First-principles data

Within LC-ωPBE-D3(BJ)/SMD//B3LYP-D4, B–O bond cleavage in B(OH)2-OSi(OH)3 (a borosilicate glass cluster model) by HF2⁻ in aqueous solution (1 M etchant, 3 more waters treated explicitly, associative channel) (remark: this method missed its lab check) is found to have a ΔGRC relative to isolated reactants (T = 25 °C) of 6.6 kJ mol⁻¹, a ΔG at 25 °C from the separated reactants to the first transition state (B–F bond formation with hydrogen transfer) of 41.4 kJ mol⁻¹, a free energy of intermediate 1 (adduct) at 25 °C with respect to the separated reactants of 10.1 kJ mol⁻¹, a ΔG‡(TS2, H transfer) measured from the separated reactants at 25 °C of 18.1 kJ mol⁻¹, a Gibbs energy ΔG of the 2nd intermediate (addition complex) relative to the infinitely separated reactants at 25 °C of 8.8 kJ mol⁻¹ and a Gibbs energy ΔG at 25 °C of transition state 3 (boron–oxygen bond cleavage accompanied by hydrogen transfer) referenced to infinitely separated reactants of 42.3 kJ mol⁻¹. Within harmonic transition-state theory on RPBE//rev-vdW-DF2, the dissociation of adsorbed CHNH2 to adsorbed NH2 and CH on N-terminated ε-TaN(10-11) is found to have a log10(k1/s⁻¹), forward step, T = 200 °C of 9.6, a log10(k1/s⁻¹), forward step, T = 300 °C of 10.3, a log10(k1/s⁻¹), forward step, T = 400 °C of 10.7 and a log₁₀(k_−1/s⁻¹), reverse step, per site with θ = 1 for each reacting adsorbate, T = 300 °C of -3.6. Within r2SCAN+rVV10//rev-vdW-DF2, surface-bound C2H5 on the (111) facet of rhodium (lateral cell area: 1.01 nm²) (remark: a forced packing, past saturation; the slab's lower magnetic state isn't used) is found to have an average formation energy per adsorbate with respect to CH4 and H2 gases, 9.9 adsorbates/nm² of 2.09 eV. Within LC-ωPBE-D3(BJ)/SMD//B3LYP-D4, aqueous acid attack by H3O⁺ on cluster-modeled SiO2 (Si(OH)F2-OSiH3) with hydrolytic Si-O bond rupture (1 M etchant, 3 more waters treated explicitly, associative channel) (remark: this method missed its lab check; in ωB97M-V/SMD it lies below a neighboring minimum, so is no barrier from that side; probably too high, as the hydronium must stay beside the bond) is found to have a Gibbs free energy of TS3 (H transfer) relative to the separated reactants at 25 °C of 68.5 kJ mol⁻¹. Within ωB97M-V//ωB97X-D3(BJ), gaseous SO(OH)2 (name: sulfurous acid) (remark: not checked against measurements) is found to have an EA (adiabatic, anion made up of loosely associated fragments) of 1.86 eV and a VDE of the anion (dissociated into weakly bound fragments) of 2.21 eV. Within RPBE, Sb substituting for Si at the coherent interface of C54 TiSi2(001) with O-terminated α-quartz SiO2(0001) (one solute atom per 0.59 nm², matched at 1:1 surface cells, rotated by 0.1°, SiO2 strained by -2.9% and -3.4%, with a the shortest axis and c the longest) (remark: the same calculation in r2SCAN missed its lab check; an idealized interface, with no sites tried inside the SiO2; the conductor would break within itself first; the fracture surfaces are metastable; the bare oxygen-rich face may have a lower form) is found to have a solute-induced change in the work of separation per solute atom in the Rice-Wang model, solute on the TiSi2 side after fracture (negative = embrittling) of -0.94 eV. Within RPBE on rev-vdW-DF2 geometries, one Co atom on free-standing monolayer 1H-NbS2 with one S vacancy in the upper face (remark: the same calculation in r2SCAN+rVV10 missed its lab check) is found to have a binding energy at the most stable site, relative to the free atom (positive = bound) of 3.63 eV, a saddle-point energy for passing through, measured from the free-atom limit of -1.89 eV, a ΔE at the most stable site, relative to an adatom on the defect-free sheet of 0.06 eV and an energy relative to an adatom on the pristine sheet at the transition state for passing through of 1.80 eV. The reaction Cl* + H* → HCl(g) (recombinative desorption) at the two atoms of one dimer (Ge-Cl and Ge-H) on otherwise H-covered Ge/Si(001)-(2×1) with 1 ML Ge (lateral cell area of 2.36 nm²) was studied in ωB97M-V//r2SCAN+rVV10 with a CCSD(T) cluster correction (remark: not checked against measurements), where its net reaction energy to the desorbed, separated products equals 2.20 eV, its reaction energy, final state = products on the surface before desorption equals 1.93 eV and its product desorption energy equals 0.26 eV. substitutional Br at the W site 3.1 Å below the Si-terminated (112) surface of tetragonal WSi2 (Br shifts off the site during geometry optimization) was studied in r2SCAN+rVV10 on rescaled rev-vdW-DF2 geometries (remark: the same calculation in rev-vdW-DF2 missed its lab check on pure metals; metastable, as a structure with a displaced host atom lies over 1 eV lower; reference state: metastable, as a structure with a displaced host atom lies lower), where its impurity segregation energy, E(this site) − E(same site type 5.1 Å deep) equals -1.34 eV. A tantalum-for-scandium substitution (Ta_Sc) in Al3Sc in Pm-3m (rich limits from the elemental reference phases or the onset of spontaneous vacancy formation, neglecting secondary compound phases) was studied in PBEsol on r2SCAN geometries (remark: not checked against measurements), where its dissolution energy of Ta from bulk Ta (Al-rich) equals -0.75 eV and its dissolution energy of Ta from bulk Ta (Sc-rich) equals 1.14 eV. Within DFT (PBEsol), a single Mo adatom on chlorinated monoclinic HfO2(-111), with 2.3 terminal Cl and 6.9 bridging Cl per nm² (including reactive configurations with the surface) (remark: the same calculation in r2SCAN+rVV10 missed its lab check; it reacts with the surface, and a lower structure may well be missing) is found to have an E_bind vs. free atom (> 0 if bound) of 2.85 eV. a Si dangling bond (backed by three N) near the interface of SiO2 on Si3N4 (at a depth of 2.0 Å in amorphous Si3N4 from interface 1) was studied in TASK (remark: one site in one model; the same calculation in HSE06 missed its lab check), where its U_eff = E(q+1) + E(q−1) − 2E(q) at q = 0 equals 2.12 eV. Within ωB97M(2)//PBE0-D3(BJ), the gas-phase reaction Al(acac)Cl2 → Al(CH3C(O)CHC(CH2)O)Cl2 + H (acac: acetylacetonate) (remark: not checked against measurements) is found to have a reaction enthalpy at 298 K of 397.0 kJ mol⁻¹. Within RPBE//r2SCAN+rVV10, the reaction Al* + 3 F* + 3 C2H6(g) → Al vacancy + Al(C2H5)3(g) + 3 HF(g) at a top Al atom (originally bonded to 2 O and 2 F) on a-Al2O3 surface, F surface density 7.2 nm⁻² (A = 1.11 nm² per surface cell) (remark: r2SCAN+rVV10 missed its lab check on which materials etch; one patch of a glass that a learned potential made; the surface is metastable, as it has a lower form) is found to have an energy change of the overall reaction per etched atom of 7.75 eV. An O atom (bonded to 2 In and 1 Zn; 3.13 Å from the defect) at an O vacancy (charge +2; the missing O was bonded to 2 In and 1 Ga; nearest metals In at 1.9 Å, In at 2.5 Å, Ga at 2.7 Å, Ga at 3.4 Å and In at 3.8 Å) in amorphous InGaZnO4 with a low mass density of 4.75 g cm⁻³ was studied in LAK on r2SCAN geometries (remark: such values missed their lab check; a learned potential made the glass; the sign means little, as η is near 1), where its ¹⁷O QCC (C_Q) equals 4.67 MHz. the cleavage of the Si-O bond in the hydrogen silsesquioxane model cluster SiH(OH)2-OSiH3 by aqueous H3PO4 (associative pathway, second alternative to the lowest one located, 3 additional explicit waters, etchant concentration 1 mol/L) was studied in PBE0-D3(BJ)/SMD//B3LYP-D4 (remark: this method missed its lab check), where its free energy of activation ΔG_act (25 °C, max. rise from reactants or any prior minimum) equals 63.9 kJ mol⁻¹. Within transition-state theory on r2SCAN+rVV10, the reaction RuO4 → RuO3* + O* at a full inhibitor layer of 2,2,6,6-tetramethyl-3,5-heptanedione (enol) (bound by Hthd → C11H19O2* + ½ H2; 1.9 per nm²) on bare Ru(0001) surface (in-plane cell area 1.57 nm², pressure of the gas 10 Pa) (remark: not checked against measurements; from a constrained structure, not a true saddle; other bonds change too; the adsorbed precursor is ionized, so this holds only at about one per cell; the inhibitors move aside, over an unknown barrier; the top may be a constrained point on the way into the layer; with estimated vibrations) is found to have a log10 of the net rate per site in s⁻¹ at 150 °C, ignoring competing reactions of 4.3, a log10 of the net rate per site in s⁻¹ at 250 °C, ignoring competing reactions of 4.3 and a log10 of the net rate per site in s⁻¹ at 350 °C, ignoring competing reactions of 4.2. Within transition-state theory on r2SCAN+rVV10, the reaction MoCl5 → MoCl4* + Cl* at a full inhibitor layer of hexanethiol (bound by HexSH → C6H13S* + ½ H2; 5.6 per nm²), less one molecule per cell, on clean TiN (100) facet (in-plane cell area 1.78 nm², pressure of the gas 10 Pa) (remark: not checked against measurements; from a constrained structure, not a true saddle; other bonds change too; the inhibitors move aside, over an unknown barrier; the top may be a constrained point on the way into the layer; with estimated vibrations) is found to have a log10 kr (reverse reaction, kr in s⁻¹) at 400 °C of -7.6. oxygen interstitial defect in a-In-Zn-O, In/Zn = 2/1 (mean over 3 sites with 3 In around the defect's anion, Fermi level at the conduction band minimum, against ½O2) was studied in HSE06 hybrid DFT (remark: a learned potential made the glass; not checked against measurements, and a related check on crystals missed), where its ΔEf (charge -2) equals -0.43 eV. Within r2SCAN+rVV10, 1T-HfS2 monolayer, free-standing, with one top-side S point vacancy and one Sn atom (at the first-order saddle point of the penetration path) is found to have a h above the central plane of the sheet of -1.29 Å, an atoms-in-molecules (AIM) charge on Sn of -0.11 e, a Hirshfeld magnetic moment of Sn of 0.00 μB, a total spin moment M_tot of 0 μB, a shortest Sn–S distance d_min of 2.53 Å and a shortest Sn–Hf distance d_min of 2.72 Å. Within r2SCAN+rVV10//rev-vdW-DF2, CH3CHCH_ads → CH3CCH_ads + H_ads on aluminum-terminated theta-phase CuAl2(001) (remark: not checked against measurements) is found to have a ΔE_rxn (species adsorbed separately) of 0.66 eV. the H⁻ + CH2C⁺ ion-pair channel of gas-phase C2H3 under electron impact (parent molecule: vinyl radical) was studied in ωB97M-V//ωB97X-D3(BJ) (remark: not checked against measurements), where its 0 K thermochemical limit for the reaction equals 13.69 eV. the aqueous cleavage of the Si-O bond of Si(OSiH3)F2-OSiH3 (a cluster model of SiO2) by water (helped by H2PO4⁻) (3 further explicit waters, etchant at 1 mol/L, associative path) was studied in r2SCAN-D4/SMD//B3LYP-D4 (remark: this method missed its lab check; the change with temperature is unreliable), where its log10 k (Eyring, per bond, k in s⁻¹, 80 °C, 1 M etchant) equals 5.1 and its log10 k (Eyring, per bond, k in s⁻¹, 160 °C, 1 M etchant) equals 4.7. A Ga atom (bonded to 5 O; 3.18 Å from the defect) at an O vacancy holding one H (charge +1; as H on metal; the missing O was bonded to 2 In and 1 Ga; nearest metals In at 2.0 Å, In at 2.4 Å, Ga at 2.4 Å, Ga at 3.2 Å and Zn at 3.5 Å) in amorphous oxide with a metal composition of In:Ga:Zn = 3:1:2 was studied in r2SCAN meta-GGA (remark: not checked against measurements; a learned potential made the glass; without the cell's charged background, about 0.2 eV higher per unit of positive charge; with the core hole its sign may differ), where its initial-state ΔBE(Ga 1s) vs. the Ga mean in the defect-free film equals 0.41 eV and its initial-state Ga 1s core-level binding energy shift relative to the same atom in the defect-free structure equals 0.09 eV. layered hexagonal (held flat) GaN with Lu on 8.33% of the cation sites (clamped to the wurtzite phase's (0001) plane at +3% biaxial strain, one quasi-random Ga44Lu4N48 cell) was studied in DFT-LDA (remark: not checked against measurements), where its cell length a equals 3.291 Å and its unit-cell dimension along the c axis equals 4.734 Å. Within HSE06 on r2SCAN geometries, an O atom (neighbours Zn at 1.90 Å (which has 4 O), Zn at 2.01 Å (4 O), In at 2.17 Å (5 O), In at 2.25 Å (5 O); 2.56 Å from the defect) at an O vacancy holding two H (charge 0; as two H on metals; the missing O was bonded to 1 In, 1 Ga and 2 Zn; nearest metals In at 1.9 Å, Ga at 2.0 Å, Zn at 2.1 Å, Zn at 2.2 Å and Zn at 3.6 Å) in amorphous oxide with a metal composition of In:Ga:Zn = 2:1:1 (remark: such values missed their lab check; a learned potential made the glass) is found to have a ¹⁷O QCC (C_Q) of 3.59 MHz and a η (EFG) of 0.25. the gas-phase oxygen transfer RhCp + N2O → RhOCp + N2 was studied in ωB97X-D3(BJ), where its atomic charge of Rh in the first reactant from Hirshfeld population analysis equals 0.23 e, its reacting N-O bond distance in reactant 2 equals 1.18 Å, its N–O Mayer bond order in the second reactant (reacting bond) equals 1.74 and its net atomic charge of the reacting N in reactant 2 by Hirshfeld partitioning equals 0.22 e. one Mg atom on free-standing graphene with a Stone-Wales defect was studied in rev-vdW-DF2 on r2SCAN+rVV10 geometries (remark: not checked against measurements), where its out-of-plane migration barrier through the layer from the landing site equals 5.01 eV. A magnesium substitutional (Mg_C) in cubic diamond (C) (most favourable atomic arrangement for each defect charge) was studied in HSE06 hybrid DFT, where its transition level ε(0/−) measured from the VBM equals 2.11 eV, its pressure coefficient of ε(0/-1) − EV equals 1 meV/GPa and its pressure coefficient of the energy separation from the (0/-1) level up to the CBM equals 4 meV/GPa. Within r2SCAN-D4/SMD//B3LYP-D4 with no outer waters, the aqueous equilibrium [Fe(H2O)6]³⁺ + CH4N2O ⇌ [Fe(CH4N2O)(H2O)5]³⁺ + H2O (ligand, in any protonation state: urea) (remark: the same calculation in ωB97M-V/SMD missed its lab check; the method's mean absolute error on like measurements is 8.8 log units) is found to have a common logarithm of the equilibrium binding constant at 25 °C of 5.5. The reaction [C2H3O2]* + HfCl4 → Cl* + [C2H3O2]HfCl3 at a full inhibitor layer of acetic acid (bound by AcOH + NH2* → C2H3O2* + NH3; 4.3 per nm²), less one molecule per cell, on amorphous Si3N4 with surface densities of 4.3 NH2 and 4.3 NH per nm² (in-plane cell area 1.16 nm², pressure of the gas 10 Pa) was studied in transition-state theory on HSE06-D3(BJ)//r2SCAN+rVV10 (remark: not checked against measurements; its edge-sharing tetrahedra may be unusually reactive; one patch of a glass that a learned potential made; the slab has a lower form; with estimated vibrations), where its log10[k(250 °C)/s⁻¹] for the adsorbed precursor state reacting equals -10.4. Within r2SCAN+rVV10, a single Mo adatom on Pt(100) (remark: the adatom is metastable, as it's lower once it enters or rearranges the surface) is found to have an adatom–surface-atom exchange energy of -0.542 eV.